DFT results

crystal; space group; functional; result
rhodium indium tin sulfide Rh3InSnS2; R-3m, no. 166; DFT (r2SCAN); "elastic modulus c11 228 GPa; elastic modulus c12 79.7 GPa; elastic modulus c13 66.0 GPa; elastic modulus c33 188 GPa; elastic modulus c44 55.9 GPa; elastic modulus c14 -12.3 GPa"
platinum lead selenide Pt3Pb2Se2; Cmcm, no. 63; DFT (r2SCAN); formation energy from the elements -0.42 eV/atom
Na4AuTl intermetallic; Fmmm, no. 69; DFT (r2SCAN); "closest Au–Au contact distance 2.74 angstrom; Na–Au nearest-neighbor distance 3.01 angstrom; closest Tl–Tl contact distance 3.06 angstrom; closest Na–Na contact distance 3.19 angstrom"
SrCaGa3 intermetallic; Cmcm, no. 63; DFT (r2SCAN); "reflectance at a wavelength of 450 nm 40 %; reflectance at a wavelength of 550 nm 51 %; reflectance at a wavelength of 633 nm 53 %; reflectance at a wavelength of 650 nm 52 %"